{"formula": "Zn₇Se₃Te₄", "sg": "R3m", "xc": "r2SCAN meta-GGA", "average volume per atom [A^3/atom]": 26.0}
{"formula": "SrSb₂Sc₂O₇", "sg": "R32", "xc": "MACE-MPA-0 (machine-learned potential)", "remark": "without LO-TO splitting", "highest optical phonon frequency at Γ [cm-1]": 766}
{"formula": "WNi₃", "sg": "Pm3̄n", "xc": "r2SCAN meta-GGA", "VRH Poisson's ratio": 0.395, "polycrystalline P-wave velocity [km s⁻¹]": 5.234, "vt (polycrystal) [km s⁻¹]": 2.185, "θD from elastic constants [K]": 323.3}
{"formula": "MgAg₂GeSe₄", "sg": "I4̄", "case": "-0.8% strain applied along the [100] axis", "xc": "DFT (PBEsol)", "frequency of the lowest Γ-point optical mode (negative values denote imaginary frequencies) [cm-1]": 18.74}